amorphous SiO<sub>2</sub> surface of 4.1 OH/nm² carrying the O-MoOF<sub>3</sub>* product of the MoOF<sub>4</sub> step O-H* + MoOF<sub>4</sub> → O-MoOF<sub>3</sub>* + HF, H2 adsorbed, 1.45 nm² supercell | optB88-vdW//r2SCAN+rVV10 (remark: not checked against measurements; one patch of a glass that a learned potential made; the slab has a lower form) | molecular adsorption energy (negative if bound): -0.15 eV